- reaction cyclo[CH2CH2CH2CH2CHCH]* → cyclo[CH2CH2CH2CHCHCH]* + H* on Si-terminated C49-TiSi2(021) (axes a < c < b): RPBE//rev-vdW-DF2 (remark: not checked against measurements; the surface itself rearranges) reaction energy for separately adsorbed reactants and products 0.67 eV
- surface reaction CCCCHO(ads) + O(ads) → CCCCO(ads) + OH(ads) on Mo(110): rev-vdW-DF2 (remark: not checked against measurements) reaction energy for separately adsorbed reactants and products 1.46 eV
- the reaction Ti(NH3)* → Ti* + NH3* on N/Ti-terminated TiN(100): optB88-vdW//rev-vdW-DF2 (remark: this method puts whole depositions too far uphill) reaction energy for separately adsorbed reactants and products 0.21 eV
- amorphous SiO2 with 4.1 OH per nm², reaction [C2H3O2]* + AlMe3 → Me* + [C2H3O2]AlMe2 (AlMe3 = trimethylaluminium) at a full inhibitor layer of acetic acid (bound by AcOH + OH* → C2H3O2* + H2O; 3.4 per nm²), 1.45 nm² cell: r²SCAN+rVV10 (remark: not checked against measurements; one patch of a glass that a learned potential made; the slab has a lower form) reaction energy with the products still adsorbed, referenced to the separated reactants -1.93 eV, overall energy change of reaction from isolated reactants to isolated products -1.22 eV
- amorphous HfO2 surface with an OH density of 6.7 nm⁻², reaction [C2H5O]* + Hf(NMe2)4 → NMe2* + [C2H5O]Hf(NMe2)3 (Hf(NMe2)4 = tetrakis(dimethylamido)hafnium) at a full inhibitor layer of ethanol (bound by EtOH + OH* → C2H5O* + H2O; 5.9 per nm²), less one molecule per cell,, cell footprint 1.19 nm²: rev-vdW-DF2//r²SCAN+rVV10 (remark: not checked against measurements; one patch of a glass that a learned potential made) reaction energy with the products still adsorbed, referenced to the separated reactants -0.44 eV, overall energy change of reaction from isolated reactants to isolated products 0.27 eV
- the reaction Al(N(CH3)2)2Cl* → Al(N(CH3)2)2* + Cl* on Al-terminated θ-CuAl2(001): rev-vdW-DF2 (remark: this method puts whole depositions too far uphill) reaction energy for separately adsorbed reactants and products 0.48 eV
- Si0.5Ge0.5(100)-(2×1) surface, each dimer atom capped by one H, etch step (*Ge)SiH3 + H(g) → *Ge• + SiH4(g) (H• breaking the last Si-Ge back bond, from the Si side; once the site has reacted with 2 H2), four-coordinate silicon site, initial bond distances 1.48, 1.48 and 1.49 Å to hydrogen and 2.39 Å to germanium, 1.22 nm² cell: rev-vdW-DF2//r²SCAN+rVV10 (remark: not checked against measurements; its electronic state is in doubt; one random arrangement of the alloy) energy of reaction from the isolated reactants to the adsorbed products, without desorption -2.01 eV, energy to desorb the gaseous product 0.25 eV
- bare Ir(111), reaction MoCl5 → MoCl4* + Cl*, 1.02 nm² cell: r²SCAN+rVV10 (remark: not checked against measurements) reaction energy with the products still adsorbed, referenced to the separated reactants -4.41 eV
- amorphous SiC:H with a hydrogen content of 42 at.% (simulation cell Si40C44H60), reaction Si-Si + HCl → Si-Cl + H-Si of one molecule with one Si-Si bond, min. found across such bonds: r²SCAN+rVV10 (remark: this method missed its lab check on reaction energies; the glass is a bond-switching model) ΔrE relative to the infinitely separated molecule and glass, negative if exoergic -0.97 eV
- RhCl3* + AlH2* → AlH2Cl* + RhCl2* step on the (110) surface of RhAl with mixed Al/Rh termination: r²SCAN+rVV10//rev-vdW-DF2 (remark: this method puts whole depositions too far uphill) reaction energy for separately adsorbed reactants and products -1.54 eV
- a-Si3N4 surface bearing 4.3 NH2 groups and 4.3 NH groups per nm², reaction N-H* + Mo(NtBu)2(NMe2)2 → N-Mo(NtBu)2(NMe2)* + HNMe2 (Mo(NtBu)2(NMe2)2 = bis(tert-butylimido)bis(dimethylamido)molybdenum) at a full inhibitor layer of acetic acid (bound by AcOH + NH2* → C2H3O2* + NH3; 4.3 per nm²), cell footprint 1.16 nm²: ωB97M-V//r²SCAN+rVV10 (remark: not checked against measurements; its edge-sharing tetrahedra may be unusually reactive; one patch of a glass that a learned potential made; the slab has a lower form) reaction energy with the products still adsorbed, referenced to the separated reactants 0.57 eV, overall energy change of reaction from isolated reactants to isolated products 0.03 eV
- the reaction AlClF* → AlF* + Cl* on Al-terminated RuAl(100): r²SCAN+rVV10//rev-vdW-DF2 (remark: this method puts whole depositions too far uphill) reaction energy for separately adsorbed reactants and products 0.36 eV
- reaction Ru(C6H6)* + O* → Ru(cyclo[CCHCHCHCHCH])* + OH* on Ru(0001): optB88-vdW//rev-vdW-DF2 (remark: this method puts whole depositions too far uphill) reaction energy for separately adsorbed reactants and products 0.70 eV
- 4H-SiC(000-1) with bilayer-height steps and H termination away from the reaction site, reaction H2O(g) → OH* + H* (dissociative adsorption) at two neighbouring atoms of a step's edge (bare Si and bare Si), cell cross-section 2.62 nm² parallel to the surface: r²SCAN+rVV10 (remark: not checked against measurements; a structure isn't fully relaxed; its electronic state is in doubt) reaction energy relative to the separated reactants -4.06 eV
- amorphous LaAlO3 network, reaction La-O + HF → La-F + H-O of one molecule with one La-O bond, one La–O bond (2.79 Å, chosen for a low saddle-point energy), La under attack 6-fold coordinated by O, leaving O 4-fold by La at 87°, 127° and 130° to the bond: PBE0-D3(BJ) on r²SCAN+rVV10 geometries (remark: the same calculation in r2SCAN+rVV10 missed its lab check on reaction energies; a learned potential made the glass; other bonds change too; the search is unsure in glasses with a metal; the molecule falls apart with no barrier; the attacked bond doesn't fully break) ΔrE relative to the infinitely separated molecule and glass, negative if exoergic -2.01 eV
- bond scission in adsorbed CH3O yielding HCHO* + H* on the Ni/Si termination of NiSi(010) (Miller indices for b < a < c): optB88-vdW//rev-vdW-DF2 (remark: not checked against measurements) reaction energy for separately adsorbed reactants and products -0.28 eV
- clean copper (111) surface, reaction Hf(OiPr)4 → C12H27HfO4* + H* (by C-H scission; Hf(OiPr)4 = tetraisopropoxohafnium) at a full inhibitor layer of aniline (bound by aniline → C6H6N* + ½ H2; 5.4 per nm²), cell footprint 1.48 nm²: r²SCAN+rVV10 (remark: not checked against measurements; a surface atom is drawn up, over an unknown barrier; the inhibitors move aside, over an unknown barrier) reaction energy with the products still adsorbed, referenced to the separated reactants 1.54 eV
- organosilicate glass (SiCOH) with CH3/Si = 1/3 (Si30C10O55H30 model), reaction Si-O + H2 → Si-H + H-O of one molecule with one Si-O bond, at a typical Si–O–Si linkage of 132°, breaking bond 1.61 Å, target Si bonded to 4 O, leaving O to 2 Si: r²SCAN on r²SCAN+rVV10 geometries (remark: the same calculation in r2SCAN+rVV10 missed its lab check on reaction energies; the glass is a bond-switching model) ΔrE relative to the infinitely separated molecule and glass, negative if exoergic 1.67 eV
- fluorosilicate glass (SiOF) with 7 atomic percent fluorine (model composition Si36F8O68), reaction Si-O + HF → Si-F + H-O of one molecule with one Si-O bond, for cleavage of one 1.63 Å bond selected for a low transition-state energy, where the attacked Si has 4 O neighbors and the departing O has 2 Si neighbors, with an Si–O–Si angle of 132°: rev-vdW-DF2 on r²SCAN+rVV10 geometries (remark: the same calculation in r2SCAN+rVV10 missed its lab check on reaction energies; the glass is a bond-switching model) ΔrE relative to the infinitely separated molecule and glass, negative if exoergic 0.25 eV
- C2H2* → CHC* + H* on the Si-terminated CoSi2(111) surface: rev-vdW-DF2 (remark: not checked against measurements) reaction energy for separately adsorbed reactants and products 0.89 eV
- amorphous Si44O66 (SiOₓ, x = 1.5), reaction Si-Si + H2O → Si-OH + H-Si of one molecule with one Si-Si bond, at one 2.41 Å bond picked for a low transition state, with the attacked Si bonded to 2 O and 2 Si, and the leaving Si to 4 Si at angles of 97°, 118° and 121° to the bond: rev-vdW-DF2 on r²SCAN+rVV10 geometries (remark: the same calculation in r2SCAN+rVV10 missed its lab check on reaction energies; the glass is a bond-switching model) ΔrE relative to the infinitely separated molecule and glass, negative if exoergic -0.17 eV
- amorphous organosilicate dielectric (SiCOH) with a CH2 bridge fraction of 0.25 (model composition Si32C16O48H32), reaction Si-O + HF → Si-F + H-O of one molecule with one Si-O bond, site selected for a low-lying product state, Si–O distance 1.62 Å, first shell of 4 O for the attacked Si and 2 Si for the leaving O, Si–O–Si = 162°: r²SCAN+rVV10 (remark: this method missed its lab check on reaction energies; the glass is a bond-switching model) ΔrE relative to the infinitely separated molecule and glass, negative if exoergic -0.65 eV
- SiF2I2* → SiFI2* + F* on the Si-terminated Mo3Si(110) surface: RPBE//rev-vdW-DF2 (remark: not checked against measurements) reaction energy for separately adsorbed reactants and products -0.41 eV
- the reaction C2* → 2 C* on Si-terminated NbSi2(10-12): optB88-vdW//rev-vdW-DF2 (remark: not checked against measurements) reaction energy for separately adsorbed reactants and products 0.21 eV